DFT results

Within DFT-PBEsol, Ba2TiSnO6 in P4/mmm (+5.4% shear strain between [001] and [110]) is found to have an electron effective mass m* of 0.40 m₀.
Within HSE06+D3(BJ), SbS2 in C2/m, no. 12 (started as C2/m) is found to have a calculated smallest direct gap of 2.093 eV.
Within HSE12, CCl3F3Si in C2/m, no. 12 (at 1.5 GPa) is found to have a calculated electronic band gap of 8.27 eV.
Within DFT-HSE06, Zn4MnSe4Te in I-4, no. 82 is found to have a calculated electronic band gap of 2.11 eV.